compound  symmetry  system  functional  result
orthorhombic Sc4GaGeN  Cmcm, no. 63  -  r²SCAN  stiffness coefficient c44 47.1 GPa; stiffness coefficient c55 93.0 GPa; stiffness coefficient c66 48.1 GPa
orthorhombic zirconium bismuth telluride (Zr6Bi2Te)  Amm2, no. 38  -  r²SCAN  stiffness coefficient c44 41.3 GPa; stiffness coefficient c55 61.8 GPa; stiffness coefficient c66 49.1 GPa
tetragonal rubidium rhodium iridium antimonide (RbRhIrSb2)  I-4m2, no. 119  121Sb Mössbauer spectroscopy  r²SCAN+rVV10  isomeric shift of Sb referred to InSb 0.65 mm/s; quadrupolar coupling constant at the Sb nucleus 4.04 mm/s; V_zz at the Sb nucleus -9.23 ×10²¹ V/m²; asymmetry parameter η of the Sb EFG tensor 0.10
orthorhombic scandium zirconium phosphide (Sc4ZrP5)  Immm, no. 71  -  r²SCAN  average volume per atom 18.7 Å³/atom
Ni3Cu  P63/mmc  -  r²SCAN  reflectance at 450 nm 62 %; reflectance at 550 nm 68 %; reflectance at 633 nm 68 %; reflectance at 650 nm 68 %
hexagonal Sc2(HPO3)3  P6_3/m, no. 176  -  r²SCAN shifted to the HSE06 gap  photon energy hν at the 1 per micron onset of direct absorption 6.82 eV; calculated blueshift of the absorption onset from the bandgap 0.05 eV; photon energy hν at the 10 per micron onset of direct absorption 7.33 eV; 589 nm absorption coefficient due to k-conserving transitions 0.00 per μm; ideal solar conversion efficiency of a 0.5 micron thick PV cell without phonon-assisted absorption 0.0 %
tetragonal lithium mercury indium fluoride (Li2HgInF8)  I-4m2, no. 119  -  r²SCAN  E(VB) − E(VB−1) in the spin channel of the valence-band maximum 0.09 eV
monoclinic tritin tetroxide  P2_1/c, no. 14  -  r²SCAN+rVV10  average Bader volume per Sn atom 19.1 Å³; average Bader volume per O atom 13.9 Å³
tetragonal strontium silver bismuth fluoride (SrAgBiF6)  P4_2nm, no. 102  -  r²SCAN  average Bader volume per Ag atom 21.7 Å³; average Bader volume per Sr atom 17.8 Å³; average Bader volume per Bi atom 18.2 Å³; average Bader volume per F atom 18.0 Å³
hexagonal hafnium silver arsenide (Hf6AgAs2)  P-62m, no. 189  -  r²SCAN  5d-projected electron count per Hf site in the occupied bands 3.1; Hf 5d-band center vs. E_F (occupied states) -1.97 eV; 4d-projected electron count per Ag site in the occupied bands 9.5; Ag 4d-band center vs. E_F (occupied states) -6.34 eV; 4s-projected electron count per As site in the occupied bands 1.5; As 4s-band center vs. E_F (occupied states) -12.04 eV
Y2Ni2Te  P-6m2  -  r²SCAN  product of resistivity and electron mean free path along the least favourable axis 98.1 ×10⁻¹⁶ Ω m²; transport spin polarization P_t 21 %
trigonal Ca-Sc-Cu compound CaSc3Cu8  P3m1, no. 156  -  r²SCAN  E_form -0.17 eV/atom
tetragonal bismuth zinc oxide (Bi2ZnO6)  P4_2/mnm, no. 136  -  r²SCAN  reflectance at 450 nm 22 %; reflectance at 550 nm 21 %; reflectance at 633 nm 21 %; reflectance at 650 nm 21 %
Heusler Fe2TiGa  -  -  r²SCAN  3d-projected electron count per Fe site in the occupied bands 6.7; Fe 3d-band center vs. E_F (occupied states) -2.65 eV; 3d-projected electron count per Ti site in the occupied bands 3.0; Ti 3d-band center vs. E_F (occupied states) -2.00 eV; 4s-projected electron count per Ga site in the occupied bands 1.2; Ga 4s-band center vs. E_F (occupied states) -7.55 eV
orthorhombic magnesium nickel ruthenium antimonide (Mg2NiRuSb2)  Ibam, no. 72  -  r²SCAN  real part of the dielectric constant at a wavelength of 633 nm 4.2; imaginary part of the dielectric function at 633 nm 9.8
C20H14CuN10O14S4  P-1  -  r²SCAN+rVV10  NN Cu–O separation 1.94 angstrom